Calculated properties

Compound & Space group & Method & Result \\
\hline
Ba$_{2}$CuAu$_{6}$Si & R$\bar{3}$m, rhombohedral & DFT (r2SCAN) & field gradient Vzz (Ba) -1.35 ×10²¹ V/m²; field gradient's asymmetry (Ba) 0.02; quadrupole coupling size (Ba) 7.72 MHz; highest NQR line (Ba) 3.86 MHz; field gradient Vzz (Cu) -2.97 ×10²¹ V/m²; field gradient's asymmetry (Cu) 0.00 \\
TaPt$_{6}$Ag & P4/mmm, tetragonal & DFT (r2SCAN) & field gradient Vzz (Ta) -4.10 ×10²¹ V/m²; field gradient's asymmetry (Ta) 0.00; quadrupole coupling size (Ta) 314 MHz; highest NQR line (Ta) 67.3 MHz; field gradient Vzz (Ag) 3.20 ×10²¹ V/m²; field gradient's asymmetry (Ag) 0.00 \\
Ti$_{5}$As$_{2}$S & Pbam, orthorhombic & DFT (r2SCAN) & field gradient Vzz (As) -5.43 ×10²¹ V/m²; field gradient's asymmetry (As) 0.77; quadrupole coupling size (As) 40.9 MHz; highest NQR line (As) 22.4 MHz; field gradient Vzz (S) -2.15 ×10²¹ V/m²; field gradient's asymmetry (S) 0.36 \\
ScZr3Sn & P-1 & DFT (r2SCAN) & field gradient Vzz (Sc) -2.44 ×10²¹ V/m²; field gradient's asymmetry (Sc) 0.68; quadrupole coupling size (Sc) 13.0 MHz; highest NQR line (Sc) 2.65 MHz; field gradient Vzz (Sn) -4.78 ×10²¹ V/m²; field gradient's asymmetry (Sn) 0.70 \\
Ca$_{3}$Zn$_{2}$Al$_{7}$ & R$\bar{3}$m, rhombohedral & DFT (r2SCAN) & field gradient Vzz (Zn) -3.61 ×10²¹ V/m²; field gradient's asymmetry (Zn) 0.00; quadrupole coupling size (Zn) 10.7 MHz; highest NQR line (Zn) 3.20 MHz \\
Li$_{3}$Mg$_{2}$WO$_{6}$ & C2/m, monoclinic & r²SCAN+U & field gradient Vzz (Mg) 0.42 ×10²¹ V/m²; field gradient's asymmetry (Mg) 0.89; quadrupole coupling size (Mg) 2.01 MHz; highest NQR line (Mg) 0.542 MHz; field gradient Vzz (W) 7.42 ×10²¹ V/m²; field gradient's asymmetry (W) 0.41 \\
PdPtB & Pmn2$_{1}$, orthorhombic & DFT (r2SCAN) & field gradient Vzz (Pd) -5.66 ×10²¹ V/m²; field gradient's asymmetry (Pd) 0.84; quadrupole coupling size (Pd) 90.3 MHz; highest NQR line (Pd) 24.5 MHz; field gradient Vzz (B) -0.47 ×10²¹ V/m²; field gradient's asymmetry (B) 0.99 \\
Re2TeSe2S & P-1 & r²SCAN+rVV10 & field gradient Vzz (Te) -23.6 ×10²¹ V/m²; field gradient's asymmetry (Te) 0.87; field gradient Vzz (S) -5.65 ×10²¹ V/m²; field gradient's asymmetry (S) 0.22; quadrupole coupling size (S) 9.49 MHz; highest NQR line (S) 4.78 MHz \\
LuZn2 & Imma & DFT (r2SCAN) & field gradient Vzz (Lu) -8.60 ×10²¹ V/m²; field gradient's asymmetry (Lu) 0.44; quadrupole coupling size (Lu) 726 MHz; highest NQR line (Lu) 152 MHz; field gradient Vzz (Zn) 5.38 ×10²¹ V/m²; field gradient's asymmetry (Zn) 0.01 \\
SrNi$_{4}$Bi$_{12}$ & Im$\bar{3}$, cubic & r²SCAN+rVV10 & field gradient Vzz (Sr) 0.00 ×10²¹ V/m²; field gradient Vzz (Ni) -0.79 ×10²¹ V/m²; field gradient's asymmetry (Ni) 0.00; quadrupole coupling size (Ni) 3.08 MHz; highest NQR line (Ni) 1.54 MHz; field gradient Vzz (Bi) -20.9 ×10²¹ V/m² \\
NiPtCuGa & Pmmm & DFT (r2SCAN) & field gradient Vzz (Ni) -3.60 ×10²¹ V/m²; field gradient's asymmetry (Ni) 0.26; quadrupole coupling size (Ni) 14.1 MHz; highest NQR line (Ni) 7.12 MHz; field gradient Vzz (Cu) -3.61 ×10²¹ V/m²; field gradient's asymmetry (Cu) 0.56 \\
NaLi$_{2}$AsO$_{4}$ & Pmn2$_{1}$, orthorhombic & DFT (r2SCAN) & field gradient Vzz (Na) -1.38 ×10²¹ V/m²; field gradient's asymmetry (Na) 0.51; quadrupole coupling size (Na) 3.47 MHz; highest NQR line (Na) 1.81 MHz; field gradient Vzz (Li) 0.074 ×10²¹ V/m²; field gradient's asymmetry (Li) 0.81 \\
ScZr$_{2}$Ni$_{4}$Ge$_{2}$Si$_{2}$ & Immm, orthorhombic & DFT (r2SCAN) & field gradient Vzz (Sc) -0.26 ×10²¹ V/m²; field gradient's asymmetry (Sc) 0.75; quadrupole coupling size (Sc) 1.36 MHz; highest NQR line (Sc) 0.273 MHz; field gradient Vzz (Zr) -5.03 ×10²¹ V/m²; field gradient's asymmetry (Zr) 0.73 \\
FeRh$_{4}$Pt & P4/mmm, tetragonal & DFT (r2SCAN) & field gradient Vzz (Fe) -2.60 ×10²¹ V/m²; field gradient's asymmetry (Fe) 0.00 \\
LiBaCoF$_{6}$ & P2$_{1}$/c, monoclinic & r²SCAN+U & field gradient Vzz (Li) -0.082 ×10²¹ V/m²; field gradient's asymmetry (Li) 0.61; quadrupole coupling size (Li) 0.080 MHz; highest NQR line (Li) 0.042 MHz; field gradient Vzz (Ba) -7.12 ×10²¹ V/m²; field gradient's asymmetry (Ba) 0.53 \\
SrRh$_{6}$Se$_{8}$ & R$\bar{3}$, rhombohedral & DFT (r2SCAN) & field gradient Vzz (Sr) -5.39 ×10²¹ V/m²; field gradient's asymmetry (Sr) 0.00; quadrupole coupling size (Sr) 39.7 MHz; highest NQR line (Sr) 6.62 MHz; field gradient Vzz (Rh) -2.43 ×10²¹ V/m²; field gradient's asymmetry (Rh) 0.63 \\